Calculated properties

LiP₃Si₂ (Cmc2₁) by r²SCAN -> bulk modulus B0 69 GPa
Cu₂Ge₂N₂SrTh (P4mm) by r²SCAN -> bulk modulus B0 119 GPa
Ga₄Sb₂SeSn (I-42m) by r2SCAN+rVV10 -> bulk modulus B0 53 GPa
Sb₄Y₅ (Cmce) by r²SCAN -> bulk modulus B0 65 GPa
BaNb3O6 (P6322) by r²SCAN -> bulk modulus B0 127 GPa
AlAs₂FeO₈ (C2) by r2SCAN+U -> bulk modulus B0 13 GPa
Mo₁₀N₁₅Rb₃ (Amm2) by r²SCAN -> bulk modulus B0 157 GPa
InHf2S4 (P2/m) by r2SCAN+rVV10 -> bulk modulus B0 39 GPa
Ba3SrC6 (Cm) by r2SCAN+rVV10 -> bulk modulus B0 56 GPa
NiO₈Rh₃ (Fmmm) by r2SCAN+U -> bulk modulus B0 215 GPa
CrN₄VZr₂ (Cm) by r²SCAN -> bulk modulus B0 243 GPa
NiZr (Pnma) by r²SCAN -> bulk modulus B0 145 GPa
CrKP (P4/nmm) by r2SCAN+rVV10 -> bulk modulus B0 18 GPa
Cr₄La₇O₂₄Ru₄Sr (P1) by r²SCAN -> bulk modulus B0 186 GPa
GeS₂Sc₃ (I4/mmm) by r²SCAN -> bulk modulus B0 94 GPa
Ti2AuB (Cmcm) by r²SCAN -> bulk modulus B0 180 GPa
Be₁₇Cs₂Hf₁₈NiSnTe₁₇ (C2) by r2SCAN+rVV10 -> bulk modulus B0 31 GPa
CaGdAlO4 (I4mm) by r²SCAN -> bulk modulus B0 179 GPa
ZnTa4S8 (P63/mmc) by r²SCAN -> bulk modulus B0 79 GPa
C₁₈Nb₁₃Yb₆ (R-3) by DFT-LDA -> bulk modulus B0 255 GPa
PSr₂ (R-3m) by r²SCAN -> bulk modulus B0 17 GPa
CoNbSi (F-43m) by r²SCAN -> bulk modulus B0 207 GPa
Hf₂K₂O₅ (C2/m) by r²SCAN -> bulk modulus B0 59 GPa
AgO₇PbRu₂ (Imma) by GGA-PBEsol -> bulk modulus B0 177 GPa
Co₂Ga₃Mn (P-3m1) by r²SCAN -> bulk modulus B0 154 GPa
ordered LiSrSb₀.₇₅As₀.₂₅ (Pmc2₁) by r²SCAN -> bulk modulus B0 37 GPa
Ga₃Ta (I4/mmm) by r²SCAN -> bulk modulus B0 144 GPa
AsMnNa (P4/nmm) by r²SCAN -> bulk modulus B0 40 GPa
Tl2MgRh3O8 (P63/mmc) by r²SCAN -> bulk modulus B0 68 GPa
Mo₂N₁₀RbTa₇ (P6₃/mmc) by r2SCAN+rVV10 -> bulk modulus B0 301 GPa
gadolinium pyrosilicate (Gd₂Si₂O₇) (P-1) by r²SCAN -> bulk modulus B0 136 GPa
CsTi9B12Sb6 (P-31m) by r2SCAN+rVV10 -> bulk modulus B0 79 GPa